Computed values

[GGA-PBEsol] As2In3P (100) surface (#44), 4.3 Å slab: electron affinity χ = 3.6 eV
[HISS] Ag2AsBa2Sb (11-20) surface (#187), 7.0 Å slab: electron affinity χ = 3.3 eV
[HSEsol] thallium oxychloride (TlOCl) (#59), nanosheet, 1L: electron affinity χ = 6.2 eV
[HISS] CdPb2Te3 (001) surface (#71), 6.6 Å slab: electron affinity χ = 4.2 eV